Simulation summary

compound & space group & case & functional & phonon-limited resistivity at 300 K [μΩ cm] & experimental value \\
\hline
intermetallic TaNb2Mo & Immm & same cell size and shape as HfNb2Mo & PBEsol & 15 & - \\
tantalum vanadium nitride (Ta3VN2) & P3m1 & - & PBEsol & 18 & - \\
intermetallic TaRh2Ni & P4/mmm & - & PBEsol & 19 & - \\
ScAlIn & F-43m & - & PBEsol & 28 & - \\
alpha′-Ag3In & - & - & PBEsol & 5 & - \\
Cu3Si & Cmmm & - & PBEsol & 7 & Cu3Si (phase not stated): resistivity 53 μΩ cm (film, 293 K) \\
titanium tantalum indium carbide (Ti3TaIn2C2) & P3m1 & - & PBEsol & 23 & - \\
intermetallic Co2GaAl & P4/mmm & - & r2SCAN & 5 & - \\